DFT results

Q: What does RPBE//r2SCAN+rVV10 give for the reaction O(surface) + Br2(g) → 2 Br(surface) + 1/2 O2(g) on initially bare amorphous Al<sub>2</sub>O<sub>3</sub> slab with 2.7 O/nm² removed and 2 Br added in place of each (in-plane supercell area: 1.11 nm2) (remark: not checked against measurements; a rebuilt layer, which a real surface needn't reach; one patch of a glass that a learned potential made)?
A: The mean reaction energy (from zero up to this coverage) is 0.55 eV.

Q: What does r2SCAN ΔSCF on HSE06 geometries give for a Ga atom (bonded to 1 H at 1.92 Å and 4 N at 1.96 to 2.02 Å; bonded to the added H; 5.8 Å into the Al0.25Ga0.75N from the interface at the metal face (0001) of Al0.25Ga0.75N) at interstitial H (charge -1; 5.1 Å into the Al0.25Ga0.75N from the interface at the metal face (0001) of Al0.25Ga0.75N) in a stack of Al<sub>0.25</sub>Ga<sub>0.75</sub>N with Si<sub>3</sub>N<sub>4</sub> films on its polar faces (remark: atoms' shifts narrowly missed their lab check; one small model of the interface)?
A: The core-level Ga 2p binding-energy shift (relative to the mean line inside the Al0.25Ga0.75N without the defect) is -0.67 eV.

Q: What does PBEsol on HSE06 geometries give for a bismuth dopant on a silicon site in beta-Si<sub>3</sub>N<sub>4</sub> (P6<sub>3</sub>/m) (charge 0, spin 1/2, about Cs symmetry, nucleus: Si with 4 N at 1.69 to 1.76 Å, 1.69 Å from the atom with the most spin, mean of 2 alike) (remark: this charge is never the stable one; the isotropic part lacks core polarization)?
A: The isotropic ²⁹Si hyperfine coupling a is 6.60 MHz and the axial ²⁹Si hyperfine coupling b (A∥ = a + 2b) is -0.98 MHz.

Q: What does r2SCAN meta-GGA give for an added Pt atom in a-Ni<sub>55</sub>W<sub>45</sub> (optimized from starting points in the largest free-volume pockets, avg. over sites) (remark: a learned potential made the glass)?
A: The Bader charge of Pt (at the easiest hop's saddle) is -0.98 e, the Bader volume of Pt (at the easiest hop's saddle) is 17.9 Å³, the magnetic moment of Pt (at the easiest hop's saddle) is 0 μB and the distance from Pt to its nearest atom (at the easiest hop's saddle) is 2.38 Å.

Task: estimate the RPBE//r2SCAN+rVV10 result for the reaction O-H* + Si(OMe)4 + H2O → O-Si(OMe)3* + MeOH + H2O (first ligand exchange) on α-cristobalite SiO2(101) with 4.9 single silanols per nm² (1.63 nm² cell) (remark: not checked against measurements).
Answer: co-adsorption energy of both molecules before reaction (negative if bound) -0.33 eV, reaction energy (from the separated reactants to the separated products) -0.08 eV, reaction energy (from the separated reactants to the separated products, at the best site found) -0.21 eV, reaction energy (from the separated reactants to the adsorbed products, before desorption) -0.45 eV and desorption energy of both gaseous products 0.37 eV

Q: What does r2SCAN meta-GGA give for a rhodium dopant on an aluminum site in MgAl<sub>2</sub>O<sub>4</sub> spinel (remark: this charge state isn't settled)?
A: The distance from the Rh atom to its nearest neighbour, O (charge +2) is 1.95 Å, the displacement of the Rh atom from the lattice site (charge +2) is 0.00 Å, the distance from the Rh atom to its nearest neighbour, O (charge +1) is 2.00 Å, the displacement of the Rh atom from the lattice site (charge +1) is 0.01 Å, the distance from the Rh atom to its nearest neighbour, O (charge 0) is 2.05 Å and the displacement of the Rh atom from the lattice site (charge 0) is 0.00 Å.

Task: estimate the r2SCAN+rVV10 on rev-vdW-DF2 geometries result for an ordered monolayer of the phosphonic acid C8H19O3P (R-PO(OH)2 → RPO3H* + ½ H2, R = octyl) on clean Ru(10-10) single-crystal surface (remark: not checked against measurements; a small difference, which magnifies errors).
Answer: reaction energy per added molecule (on going from 3.49 to 4.36 per nm², negative if favourable) -3.4 eV

Task: estimate the optB88-vdW//rev-vdW-DF2 result for SiH<sub>3</sub>/TaSi<sub>2</sub>(10-12) (Si termination, CH<sub>3</sub> precoverage 7.9 nm⁻²) (periodic surface cell of 1.53 square nanometres) (remark: the same calculation in rev-vdW-DF2 missed its lab check on clean surfaces; the surface itself rearranges; the layer has a lower arrangement that the search missed).
Answer: formation energy (against SiH4(g) and H2(g)) -0.40 eV and change in adsorption energy from the clean surface (positive if weaker) 0.43 eV

Task: estimate the harmonic transition-state theory on RPBE//rev-vdW-DF2 result for the reaction SiH3CH3* → SiH2CH3* + H* on Si-terminated NiSi2(111) precovered with 5.2 CH3 per nm² (1.15 nm² cell) (remark: the reactant is unbound in this method, so this means little).
Answer: log10 of the forward rate constant in s⁻¹ (200 °C) -0.8, log10 of the forward rate constant in s⁻¹ (300 °C) 1.3 and log10 of the forward rate constant in s⁻¹ (400 °C) 2.9

Task: estimate the PBE0-D3(BJ)//ωB97X-D3(BJ) result for the gas-phase ZrH<sub>2</sub>F<sub>2</sub> + SiH<sub>4</sub> ligand-exchange product complex before dissociation into ZrH<sub>3</sub>F and SiH<sub>3</sub>F (in the singlet electronic state) (remark: not checked against measurements).
Answer: enthalpy at 298 K relative to the separated reactants 76.5 kJ/mol

Task: estimate the PBEsol (partly with r2SCAN force constants) + T-matrix and Boltzmann transport result for boron in an interstitial position in Ge-I (N<sub>defect</sub> = 1e20 cm^-3, charge state -1, free-carrier scattering omitted) (remark: the same calculation in r2SCAN missed its lab check on dopants that give free carriers; rough, as its electronic state depends on the k-points; the host's gap nearly or wholly closes in this functional; sensitive to a small gap between the defect's levels).
Answer: lattice thermal conductivity at 300 K (with only the defect's force-constant change, as if it had no mass) 25.3 W/(m K)

Q: What does ωB97X-D3(BJ) give for gaseous NbCl5(SMe2)⁻ (doublet, anion of: pentachloro(dimethyl sulfide)niobium)?
A: The highest Hirshfeld spin population on one Cl atom is 0.06 and the Hirshfeld spin population on the dimethyl sulfide ligand is 0.03.

Q: What does harmonic transition-state theory on RPBE//rev-vdW-DF2 give for the reaction Mo(CH2CHCH2)Cp(CO)2* → Mo(CH2CCH2)Cp(CO)2* + H* on Mo(321) precovered with 10.8 O per nm² (periodic surface cell of 1.67 square nanometres) (remark: an adsorbed state may be short-lived; it may split as it lands; may be too fast, as any rise to the separated fragments isn't counted; the reactant is unbound in this method, so this means little)?
A: The log10 of the forward rate constant in s⁻¹ (200 °C) is -5.3, the log10 of the forward rate constant in s⁻¹ (300 °C) is -2.2 and the log10 of the forward rate constant in s⁻¹ (400 °C) is 0.0.

Q: What does r2SCAN on HSE06 geometries give for a copper dopant on an yttrium site in C-type Y<sub>2</sub>O<sub>3</sub> (charge +1, spin 1/2, on the Y site with 6 O at a mean 2.28 Å, about C1 symmetry, nucleus: O with 4 Y at 2.28 to 2.37 Å, 2.7 Å from the atom with the most spin) (remark: in a test radical the isotropic part was over 25% off the all-electron value)?
A: The isotropic ¹⁷O hyperfine coupling a is -28.3 MHz and the axial ¹⁷O hyperfine coupling b (A∥ = a + 2b) is -23.8 MHz.

Task: estimate the optB88-vdW//rev-vdW-DF2 result for the step NH* + O* → OH* + N* on the (111) facet of Pt (remark: the same calculation in rev-vdW-DF2 missed its lab check).
Answer: activation barrier from the separately adsorbed reactants 1.59 eV

Task: estimate the ωB97M-V/SMD//B3LYP-D4 result for aqueous-phase scission of the indium–oxygen bond in In(OH)F(H<sub>2</sub>O)-OIn(OH)<sub>2</sub>(H<sub>2</sub>O) (a molecular model for In<sub>2</sub>O<sub>3</sub>) by HCl (3 extra explicit H2O, [preassociated etchant] = 1 M, via initial coordination of the entering group to the metal) (remark: this method missed its lab check; includes the metal's uptake of water; the metal may hold too few waters; forms with a further bridge, which can be much lower, were left out).
Answer: electronic energy of the first transition state relative to the separated reactants (In-Cl forms) -154.6 kJ/mol and electronic energy of the second transition state relative to the separated reactants (In-O breaks) -161.4 kJ/mol